First-principles data

| Crystal | Space group | System | Functional | Result |
|---|---|---|---|---|
| monoclinic Bi₂Sb₂SeTe₅ | P2/m | sheet, 1 monolayer | DFT (LDA) | ionisation energy 5.20 eV |
| orthorhombic NbTa₂N₃ | Amm2 | (010) facet, 8.8-Å-thick slab | MACE-MPA-0 (machine-learned potential) | surface energy γ 2.58 J m⁻² |